When the germanium-oxygen pair (Ge_Si–O_i) in alpha-quartz silicon(IV) oxide (charge +2, spin 1, about C1 symmetry) is calculated with DD-PBE0 on HSE06 geometries (remark: such values missed their lab check; not corrected for spin contamination), the D_SS is 64685 MHz and the spin-spin ZFS parameter abs(E_SS) is 288 MHz.